Simulation summary

DFT-r2SCAN predicts that Sc$_{4}$GeCAs (I4mm) has an intensity reflection coefficient at 450 nm of 40 %, an intensity reflection coefficient at 550 nm of 44 %, an intensity reflection coefficient at 633 nm of 42 % and an intensity reflection coefficient at 650 nm of 41 %.

DFT-r2SCAN gives YSc4As5 (Immm) an intensity reflection coefficient at 450 nm of 40 %, an intensity reflection coefficient at 550 nm of 41 %, an intensity reflection coefficient at 633 nm of 42 % and an intensity reflection coefficient at 650 nm of 42 %.

DFT-r2SCAN predicts that SrCu$_{6}$Zn$_{6}$ (Immm) has an intensity reflection coefficient at 450 nm of 67 %, an intensity reflection coefficient at 550 nm of 73 %, an intensity reflection coefficient at 633 nm of 79 % and an intensity reflection coefficient at 650 nm of 81 %.

DFT-r2SCAN gives TmRh2Si2 (I4/mmm) an intensity reflection coefficient at 450 nm of 44 %, an intensity reflection coefficient at 550 nm of 55 %, an intensity reflection coefficient at 633 nm of 58 % and an intensity reflection coefficient at 650 nm of 59 %.

DFT-r2SCAN gives LaRh3Si7 (R-3c) an intensity reflection coefficient at 450 nm of 52 %, an intensity reflection coefficient at 550 nm of 49 %, an intensity reflection coefficient at 633 nm of 48 % and an intensity reflection coefficient at 650 nm of 48 %.

DFT-r2SCAN predicts that MgRh2Sb (Fm-3m) has an intensity reflection coefficient at 450 nm of 41 %, an intensity reflection coefficient at 550 nm of 43 %, an intensity reflection coefficient at 633 nm of 40 % and an intensity reflection coefficient at 650 nm of 41 %.

DFT-r2SCAN predicts that LaPd2Au3 (P6/mmm) has an intensity reflection coefficient at 450 nm of 59 %, an intensity reflection coefficient at 550 nm of 58 %, an intensity reflection coefficient at 633 nm of 56 % and an intensity reflection coefficient at 650 nm of 56 %.

DFT-r2SCAN gives BaCuIn$_{4}$ (Pmma) an intensity reflection coefficient at 450 nm of 70 %, an intensity reflection coefficient at 550 nm of 69 %, an intensity reflection coefficient at 633 nm of 67 % and an intensity reflection coefficient at 650 nm of 66 %.

DFT-r2SCAN gives Ca$_{2}$NiGa$_{7}$ (P$\bar{4}$m2) an intensity reflection coefficient at 450 nm of 58 %, an intensity reflection coefficient at 550 nm of 61 %, an intensity reflection coefficient at 633 nm of 58 % and an intensity reflection coefficient at 650 nm of 58 %.

DFT-r2SCAN gives Y$_{3}$Au$_{2}$Zn$_{9}$ (Immm) an intensity reflection coefficient at 450 nm of 57 %, an intensity reflection coefficient at 550 nm of 60 %, an intensity reflection coefficient at 633 nm of 65 % and an intensity reflection coefficient at 650 nm of 65 %.

DFT-r2SCAN predicts that Ca$_{2}$Pd$_{3}$AuSb$_{4}$ (P$\bar{4}$m2) has an intensity reflection coefficient at 450 nm of 40 %, an intensity reflection coefficient at 550 nm of 35 %, an intensity reflection coefficient at 633 nm of 47 % and an intensity reflection coefficient at 650 nm of 51 %.

DFT-r2SCAN gives ScZr$_{4}$ (Imma) an intensity reflection coefficient at 450 nm of 57 %, an intensity reflection coefficient at 550 nm of 55 %, an intensity reflection coefficient at 633 nm of 55 % and an intensity reflection coefficient at 650 nm of 55 %.